Calculated properties

At the r2SCAN molecular dynamics level, one impact of a neutral 5 eV Cl atom on rearranged form of amorphous SiO2 with F (incident along the normal, aimed at a point 0.1 Å from the highest Si atom, on a line that passes 0.89 Å from F 0.8 Å above the top and 0.10 Å from Si 0.4 Å below the top, slab at 0 K) (remark: not checked against measurements; one trajectory, not a mean; a learned potential made the glass) shows an outgoing kinetic energy of the scattered chlorine projectile of 0.89 eV, an E_out/Ein for reflected Cl of 17.7 %, a θf (scattered Cl, from normal) of 24 ° and a scattering angle θ of reflected chlorine (from the direction of incidence) of 156 °.